Calculated properties

With r²SCAN on HSE06 geometries, we obtain for Pt_Ga in ZnGaInO4 (space group P2/m, No. 10) (Ga and Zn ordered in rows, charge 0, spin 1/2, about Cs symmetry, nucleus: Ga with 5 O at 1.88 to 2.14 Å, 5.46 Å from the atom with the most spin) (remark: the isotropic part lacks core polarization; in a test radical the isotropic part was over 25% off the all-electron value) a ⁶⁹Ga isotropic hyperfine coupling of 12.0 MHz and a b(⁶⁹Ga) (axial hf term, A∥ = a + 2b) of 0.51 MHz.

Calculations on V_Ga-H_i in ZB GaAs (charge -1, spin 1/2, about Cs symmetry, nucleus: Ga with 4 As at 2.46 to 2.49 Å, 2.47 Å from the atom with the most spin, mean of 2 alike) with DD-PBE0 on HSE06 geometries (remark: probably depends on the cell's size; the isotropic part lacks core polarization) yield a ⁶⁹Ga isotropic hyperfine coupling of 15.3 MHz and a b(⁶⁹Ga) (axial hf term, A∥ = a + 2b) of 8.73 MHz.

With hybrid DFT (HSE06), we obtain for Mn_Ga in monoclinic Ga2O3 (charge 0, spin 2, on the Ga site with 6 O at a mean 2.00 Å, about C1 symmetry, nucleus: Ga with 4 O at 1.81 to 1.87 Å, 3.35 Å from the atom with the most spin) (remark: the isotropic part lacks core polarization) a ⁶⁹Ga isotropic hyperfine coupling of 7.04 MHz and a b(⁶⁹Ga) (axial hf term, A∥ = a + 2b) of 0.57 MHz.

Calculations on O_i in wurtzite GaN (charge -1, spin 1/2, about Cs symmetry, nucleus: Ga with 4 N at 1.83 to 1.97 Å, 1.83 Å from the atom with the most spin) with r²SCAN on HSE06 geometries (remark: this charge is never the stable one; the isotropic part lacks core polarization; in a test radical the isotropic part was over 25% off the all-electron value) yield a ⁶⁹Ga isotropic hyperfine coupling of -92.7 MHz and a b(⁶⁹Ga) (axial hf term, A∥ = a + 2b) of 3.42 MHz.

With r²SCAN on HSE06 geometries, we obtain for C_O-Ga_Si in quartz (SiO2) (space group P3_221, No. 154) (charge 0, spin 1/2, about C1 symmetry, nucleus: Ga with 2 O at 1.75 to 1.77 Å and 1 C at 1.89 Å, part of the defect, 1.89 Å from the atom with the most spin) (remark: the isotropic part lacks core polarization; in a test radical the isotropic part was over 25% off the all-electron value) a ⁶⁹Ga isotropic hyperfine coupling of -269 MHz and a b(⁶⁹Ga) (axial hf term, A∥ = a + 2b) of 6.17 MHz.

Calculations on V_Ga in cubic GaP (charge -2, spin 1/2, about C3v symmetry, nucleus: Ga with 4 P at 2.32 to 2.39 Å, 4.48 Å from the atom with the most spin, mean of 6 alike) with hybrid DFT (HSE06) (remark: the isotropic part lacks core polarization) yield a ⁶⁹Ga isotropic hyperfine coupling of -8.49 MHz and a b(⁶⁹Ga) (axial hf term, A∥ = a + 2b) of -0.26 MHz.